| Crystal | Space group | System | Theory | Calculated bandgap [eV] |
|---|---|---|---|---|
| MnRhNiAl | F-43m | (110) surface, 4.1 Å film | TM | 0.00 |